Computed values

Compound	Space group	Case	Method	Remark	Result
Sn2AgAu3	No. 63	-	r2SCAN	-	volume 22.0 Å³ per atom
ZrCu2F8	No. 97	-	PBEsol	-	elastic constant C33 180.0 GPa; elastic constant C44 35.37 GPa; largest spin moment on one atom 0.720 μB; Poisson's ratio (Hill average) 0.274
Sc5Ge2Te2	No. 64	neutral vacancy on the scandium sublattice (V_Sc) (14-fold site), 36-atom supercell	HSE06	-	density of states within about 0.4 eV of the Fermi level 0.577 states/eV per atom
Rb3KZn2Ge2	Pm	neutral Ge vacancy (site 2 of 2), 32-atom cell, from the pure elements	LDA	doubtful: it includes the strain energy of another functional's geometry	defect formation energy 1.78 eV